Calculated properties

- MgGaAlTe2Se2 in P1, triclinic: r²SCAN+rVV10 shortest Al–Se bond length 2.41 Å, shortest Ga–Se bond length 2.43 Å, shortest Mg–Se bond length 2.58 Å, shortest Ga–Te bond length 2.61 Å
- LaSmCr2O8 in I-4m2: r²SCAN+U effective DOS Nv (T = 300 K) 9.9e+19 cm⁻³, E(VB) − E(VB−1) in the spin channel of the valence-band maximum 2.27 eV, absolute VBM↑–VBM↓ separation 0.07 eV